First-principles data

We ran r2SCAN meta-GGA on monoclinic Pt$_{17}$Ge$_9$ (20-1) in Cm and found that its surface energy is 1.18 J/m².
When monoclinic SiB$_4$CP$_4$ in Cm is calculated with r2SCAN+rVV10, the heat of formation is -0.41 eV/atom.
When rhombohedral Zn$_2$CuLuO$_4$ (10-14) in R-3m is calculated with r2SCAN meta-GGA, the surface energy is 1.05 J/m².
We ran the study of adsorption in the RPA (on RPBE's orbitals and structures) on orthorhombic Al$_2$Rh$_3$Ti (010) in Immm and found that its ΔE$_{RPA}$(top − best non-top site) for CO is -0.12 eV.